Within WC, 3C-SiC (F-43m) (-0.5% biaxial strain in the (111) plane) is found to have a calculated smallest direct gap of 4.476 eV. Experimentally, unstrained SiC (3C, F-43m) has a smallest direct gap of 6.0 eV (298 K).
hexagonal LiBaSb (P-6m2, #187) (on the lattice of LiBaAs) was studied in GW (G0W0 from PBE), where its calculated smallest direct gap equals 0.802 eV.
Within rSCAN, monoclinic Si (P21/m, #11) (at 2 GPa) is found to have a calculated smallest direct gap of 0.372 eV. As measured, Si (Fd-3m) at ambient pressure has a smallest direct gap of 3.34 eV (at zone centre).
Within HSE06, orthorhombic FeC4O4 (Ibam, #72) (on the lattice of RuC4O4) is found to have a calculated smallest direct gap of 2.742 eV.
Within DD-r²SCANH, cubic Na3TeO4Cl (P-43m, #215) is found to have a calculated smallest direct gap of 6.684 eV.
monoclinic BSH (P21/m, #11) was studied in LDA, where its calculated smallest direct gap equals 2.811 eV.
Within HSE06, orthorhombic RbCaAuS2 (Cmme, #67) is found to have a calculated smallest direct gap of 3.510 eV.
Within M06-SX, tetragonal ZrGeO4 (I41md, #109) (on the lattice of ZrPbO4) is found to have a calculated smallest direct gap of 3.060 eV.